Calculated properties

optPBE-vdW predicts that Zn6STeSe4 (C2/m, No. 12) has a D(E) averaged from about 0.4 eV below to about 0.4 eV above EF of 0.339 states/eV per atom.
TM predicts that CrW3ZrN5 (R3m, No. 160) (remark: doubtful) has a D(E) averaged from about 0.2 eV below to about 0.2 eV above EF of 0.417 states/eV per atom.
optB88-vdW gives Au5Ta (P4/mmm, No. 123) (+1.5% uniaxial strain along [100]) a D(E) averaged from about 0.2 eV below to about 0.2 eV above EF of 0.456 states/eV per atom, a strain energy Es of 1.277 meV atom⁻¹ and a tension-positive uniaxial stress of 1.424 GPa.
mBJ predicts that KRhSe2 (R-3m) (+2% uniaxial strain along [0001]) has a conduction-band effective mass of 0.44 m₀.
DFT-r2SCAN predicts that Cd2PtO4 (Cmmm) (remark: doubtful) has a hole eff. mass (directional harmonic avg.) of 1.013 m₀.
DFT-PBEsol gives L12 MnPt3 (Pm-3m) (spins up-up-down-down) a highest spin magnetic moment among all atomic sites of 3.640 Bohr magnetons and a D(E) averaged from about 0.4 eV below to about 0.4 eV above EF of 0.843 states/eV per atom. In experiments on MnPt3 (Cu3Au type, Pm-3m), the ordered moment is 3.64 μB (for Mn).
SevenNet-l3i5 (machine-learned potential) gives YMg4La3 (P4/mmm, No. 123) a mean atomic volume of 30.3 Å³ per atom.
DFT-r2SCAN predicts that HfCdCu2Se4 (I-42m, No. 121) has a mean atomic volume of 24.3 Å³ per atom.
DFT-r2SCAN gives Sr2GeTe4 (P21/m, No. 11) a conduction-band effective mass of 0.45 m₀.
MS-B86bl predicts that Al4AuSc2Ge2 (I4/mmm, No. 139) (remark: doubtful: it includes the strain energy of another functional's geometry) has a formation energy of -0.46 eV per atom.
MACE-MPA-0 (machine-learned potential) predicts that IrRu7 (P-6m2, No. 187) has a G_VRH of 212.8 GPa, a Young's modulus (Voigt–Reuss–Hill average) of 534.2 GPa, a stiffness matrix element C11 of 691.0 GPa, a stiffness matrix element C12 of 216.6 GPa, a stiffness matrix element C13 of 205.4 GPa and a stiffness matrix element C33 of 637.4 GPa.
rigid-ion Morse (force field) predicts that strontium stannate (SrSnO3) (Imma, No. 74) (+2.4% uniaxial strain along [010]) has a strain energy Es of 5.021 meV atom⁻¹ and a tension-positive uniaxial stress of 4.896 GPa.